Ti$_{3}$Si$_{4}$Ge$_{2}$ (C2, no. 5); DFT (r2SCAN); mean distance from the Ti site to its 10 nearest neighbours 2.703 Å